formula & space group & system & theory & average nearest-neighbor distance around Rb (CN = 9) [Å] & average nearest-neighbor distance around Cs (CN = 9) [Å] \\
\hline
CsRbCaMgSb$_2$ & Pm & m/n superlattice, m = 2, n = 2 & DFT-r2SCAN & 3.964 & 4.030 \\